According to GW (G0W0 from HSE06), triclinic C<sub>6</sub>H<sub>8</sub>Al<sub>2</sub>O<sub>4</sub> [P-1] (under uniaxial strain of +2% in the [001] direction) has a calculated band gap of 5.20 eV.

At the PBEsol level, Ti2AuNiCu2In2 [P-4m2] (on the lattice of Zr2AuNiCu2In2) shows a calculated band gap of 0.00 eV.

According to DD-PBE0, monoclinic C<sub>2</sub>H<sub>5</sub>N<sub>7</sub>O<sub>4</sub> [P2<sub>1</sub>/c] (P = 0.5 GPa) has a calculated band gap of 4.63 eV.

According to HSE06, hexagonal Ni-Sn-Pd-Al compound NiSnPd<sub>3</sub>Al [P-6m2] has a calculated band gap of 0.00 eV.

At the HSE12s level, tetragonal ordered IrGa<sub>0.2</sub>Al<sub>0.8</sub> [P4/mmm] ([110]–[001] shear strain: +1.5%) shows a calculated band gap of 0.00 eV.

At the MS-PBEl level, ZrScCu [P4/nmm] (on the lattice of ZrTiCu) shows a calculated band gap of 0.00 eV.

According to r²SCAN, rhombohedral Ba-Mg-Zn compound BaMgZn<sub>2</sub> [R3m] (under uniaxial strain of -1% in the [0001] direction) has a calculated band gap of 0.00 eV.

At the GW (G0W0 from PBEsol) level, hexagonal ZnCaOTe [P6<sub>3</sub>mc] shows a calculated band gap of 2.62 eV.

According to rSCAN, trigonal PbHfSi<sub>2</sub>O<sub>8</sub> [P3] has a calculated band gap of 2.31 eV.

At the SCAN level, tetragonal Mg-Ir-Ga compound MgIr<sub>2</sub>Ga<sub>2</sub> [P4/mbm] (P = 3 GPa) shows a calculated band gap of 0.00 eV.

At the HSE06+D3 level, α-CF<sub>4</sub> (P = 3 GPa) shows a calculated band gap of 12.45 eV.

At the PBEsol+SOC level, V2MoSi2 [P4/mbm] (on the lattice of Ta2MoSi2) shows a calculated band gap of 0.00 eV.